Simulation summary

We ran r²SCAN on TiNiSi (F-43m) and found that its electron effective mass is 0.89 m_0.

When Hg3Cu6As4S12 (R3) (+1.5% uniaxial strain along [0001], other dimensions held) is calculated with PBE (remark: doubtful: the gap is so narrow that the bands may be inverted), the electron effective mass is 0.07 m_0.

When scandium indium aluminum nitride (Sc3InAl2N6) (C2) (-1% uniaxial strain along [001]) is calculated with PBEsol, the electron effective mass is 0.45 m_0.

We ran vdW-DF2 on barium hafnium tin oxide (Ba3Hf2SnO9) (P4/mmm) and found that its electron effective mass is 0.38 m_0.

When Ga6NP5 (C222) is calculated with PBE, the electron effective mass is 0.10 m_0.

We ran r2SCAN+rVV10 on boron nitride (Fmm2) (+1.2% uniaxial strain along [100]) and found that its electron effective mass is 0.46 m_0.

We ran MS2 on ordered In0.25Al0.5Ga0.25P0.25As0.75 (Pm) (+1.5% biaxial strain in the (001) plane, other dimensions held) (remark: doubtful) and found that its electron effective mass is 0.11 m_0.

When ordered Hg0.5Zn0.5Se0.5Te0.5 (P3m1) is calculated with mBJ, the electron effective mass is 0.10 m_0.

When Sb2O3 (Fd-3m) (-0.5% biaxial strain in the (001) plane) is calculated with r2SCAN+D3(BJ), the electron effective mass is 0.56 m_0.

When ordered Ge0.125Si0.875 (R3m) (-1.6% biaxial strain in the (0001) plane) is calculated with PBEsol (remark: doubtful: the gap is so narrow that the bands may be inverted), the electron effective mass is 0.27 m_0.

We ran PBEsol on HfTiSn2O8 (P3m1) (+1% uniaxial strain along [0001]) (remark: doubtful) and found that its electron effective mass is 5.55 m_0.

When TlSbO2 (P4mm) is calculated with PBE, the electron effective mass is 0.31 m_0.